rock-salt ZnO, +0.8% biaxial strain parallel to (001) by PBE+D3(BJ) => CBM effective mass 0.17 m0; vs measured: unstrained ZnO (hexagonal (C6v), P63mc): electron mass 0.28 m_e (single crystal)
Mg2NF (space group P-3m1) by DFT (LDA) (remark: doubtful: the gap is so narrow that the bands may be inverted) => CBM effective mass 0.13 m0
PbO, two-dimensional structure by DFT-r2SCAN => CBM effective mass 0.41 m0
Ge2Si (space group Imm2, orthorhombic), under 4 GPa pressure by DFT (LDA) (remark: doubtful) => CBM effective mass 0.25 m0
Nb2O5 (space group P2/m, monoclinic), -1% uniaxial deformation along [010] by DFT-PBE (remark: doubtful) => CBM effective mass 0.79 m0; vs measured: unstrained Nb2O5 (phase not stated): electron mass 3 m_e (density-of-states)
Mo4SSe7 (space group Cm, monoclinic), +0.8% uniaxial deformation along [010] by PBE+D3(BJ) (remark: doubtful) => CBM effective mass 0.54 m0
ZrTiN2O (space group Cm, monoclinic), under 10 GPa pressure by DFT-PBEsol => CBM effective mass 1.12 m0
ScInO3 (space group P63/mmc), on the lattice of ScGaO3 by DFT-PBEsol => CBM effective mass 0.39 m0
K3RbSeO4 (space group R3m, rhombohedral) by DFT-PBE (remark: doubtful) => CBM effective mass 2.53 m0
Mo2SSe3 (space group P3m1), +3.6% uniaxial strain along [0001] by DFT-r2SCAN => CBM effective mass 0.68 m0
W4Se3Te5 (space group P3m1, trigonal) by r²SCAN+rVV10 => CBM effective mass 0.50 m0
Al2TeSe (space group R3m, rhombohedral) by PBE+D3(BJ) (remark: doubtful) => CBM effective mass 0.40 m0